Formula  Symmetry  Functional  Remark  Result
PrCdSbO  P4/nmm  hybrid DFT (HSE06)  4f levels left out  calculated VBM–CBM gap 1.22 eV
SrLa4Se5  I4/mmm  r2SCAN+rVV10  -  Sr-4d N(E_F) per eV per Sr atom 0.25; La-5d N(E_F) per eV per La atom 0.88; La-4f N(E_F) per eV per La atom 0.21; Se-4p N(E_F) per eV per Se atom 0.060
CoFeRh4S8  F-43m  DFT (r2SCAN)  -  energy above the hull (EAH) 0.0 meV atom⁻¹; cohesive energy 4.52 eV/atom; theoretical density 5.43 g cm⁻³
fluorite-type PtSn2  Fm-3m  DFT (r2SCAN)  -  lightness (L*) 82; a* value -1; b* 0.00; CIELAB chroma C* 1
Mg2PtZn  Pmmn  DFT (r2SCAN)  -  lightness (L*) 91; a* value -3; b* 7; CIELAB chroma C* 8
Ca3LaGa4  P4/mmm  DFT (r2SCAN)  -  V_zz at the La nucleus -4.07 ×10²¹ V/m²; EFG asymmetry parameter η at the La site 0.00; La quadrupolar coupling magnitude 20.3 MHz; position of the highest-frequency peak in the lanthanum NQR spectrum 4.34 MHz; V_zz at the Ga nucleus 0.99 ×10²¹ V/m²; EFG asymmetry parameter η at the Ga site 0.23
RbCeMgTe3  Cmcm  hybrid DFT (HSE06)  -  calculated minimum vertical gap between the valence and conduction bands 2.65 eV
AgPF6  Fm-3m  DFT (r2SCAN)  -  average QTAIM charge of Ag 0.91 e; average QTAIM charge of P 4.00 e; average QTAIM charge of F -0.82 e